At the HISS level, substitutional Sn on the Sb site (Sn_Sb) in P3 Pd4 Sb1 Sr2 (space group P4̄m2, #115) (substituted fraction x = 1/4) shows a density of states within about 0.4 eV of the Fermi level of 0.381 states/eV per atom.
At the DFT (PBEsol) level, substitutional Ni on the Zn site (Ni_Zn) in Pt1 Sr1 Zn1 (space group P6̄m2, #187) (substituted fraction x = 1/8) shows a density of states within about 0.4 eV of the Fermi level of 0.467 states/eV per atom.
At the DFT (PBEsol) level, Ni substituting for Pd in PtPdCu6 (space group P4/mmm) (1 in 4) shows a density of states within about 0.4 eV of the Fermi level of 0.498 states/eV per atom.
At the DFT (PBEsol) level, La1 Te3 Zr1 (space group C2/m, #12) shows a density of states within about 0.4 eV of the Fermi level of 0.509 states/eV per atom.
According to r2SCAN meta-GGA, substitutional vanadium on the Ti site in gamma titanium aluminide (substituted fraction x = 1/16) has a density of states within about 0.4 eV of the Fermi level of 0.784 states/eV per atom.
According to MS-PBEl, Cu1 Sc3 Si2 Zn3 (space group P31m, #157) has a density of states within about 0.4 eV of the Fermi level of 0.298 states/eV per atom.
At the HSE06+D3(BJ) level, substitutional Sc on the Zr site (Sc_Zr) (site 3 of 3) in S1 Se3 Te2 Zr3 (space group P3m1, #156) (substituted fraction x = 1/12) shows a density of states within about 0.4 eV of the Fermi level of 0.128 states/eV per atom.
According to v2-sregTM, ZrNbB2 (space group Amm2) has a density of states within about 0.4 eV of the Fermi level of 0.410 states/eV per atom.